Computed values

| Compound | Symmetry | Method | Heat of formation [eV/atom] |
|---|---|---|---|
| NaBiFeTaO6 | #146 | r2SCAN+U | -2.21 |